First-principles data

At the PBEsol on r²SCAN+rVV10 geometries level, anatase-phase TiO₂ with phosphorus substituting for 4 of the titanium atoms and 1 titanium vacancy in 12 formula units (most favorable arrangement found, P1 symmetry, no external stress, a ≤ b in the ideal anatase frame) (remark: not checked against measurements; the anatase cell is partly reconstructed) shows an average Born effective charge of Ti along the a axis of 5.60 e, an average Born effective charge of Ti along the b axis of 5.46 e, an average Born effective charge of Ti along the c axis of 5.24 e, an average Born effective charge of P along the a axis of 4.66 e, an average Born effective charge of P along the b axis of 4.53 e and an average Born effective charge of P along the c axis of 4.19 e.